Within DFT (r2SCAN), P on N's site in wurtzite AlN (P63mc) (neutral) is found to have a displacement of P from the lattice site of 0.03 Å.
Within DFT (r2SCAN), P_Al in α-Al2O3 (charge state +2) is found to have a displacement of P from the lattice site of 0.09 Å.
P_B in c-BN (charge state +1, 1 unpaired electron) was studied in DFT (r2SCAN), where its displacement of P from the lattice site equals 0.20 Å.